DFT results

HSE06 ΔSCF on r2SCAN geometries gives Ta incorporated on the Mo sublattice (TaMo) in 2H-molybdenum disulfide (2H polytype, at the measured lattice, charge -1, atom: Mo with 6 S at 2.40 to 2.41 Å, 3.2 Å from the defect) (remark: such values missed their lab check, which had only other elements) a Mo 3d binding energy shift with respect to the pristine bulk of -0.53 eV.